{"compound": "(1 0 0) Co₂Cu₅ surface", "space_group": "C2/m, #12", "system": "4.1 Å thin film", "method": "optPBE-vdW", "work function Φ [eV]": 4.8}